First-principles data

r2SCAN+rVV10 gives Hg2CdTe2S (Imm2) a density of 7.07 g/cm³, an energy above competing phases of 68 meV/atom and a cohesive energy of 2.12 eV/atom.
r2SCAN meta-GGA gives Ti₂ThO₆ (C2/m) a density of 6.06 g/cm³, an energy above competing phases of 0 meV/atom and a cohesive energy of 7.21 eV/atom. When Ti2ThO6 (C2/m) is measured, the density is 6.08 g/cm³ (β, brannerite, single crystal, from lattice constants, X-ray).
r2SCAN+D4 predicts that Cd3Br2 (Fddd) has a density of 5.20 g/cm³ and an energy above competing phases of 181 meV/atom.
r2SCAN+rVV10 gives Ti7NbN8 (Fm-3m) a density of 5.84 g/cm³, an energy above competing phases of 26 meV/atom, a cohesive energy of 6.89 eV/atom and a states at Fermi level of 0.39 per eV per atom.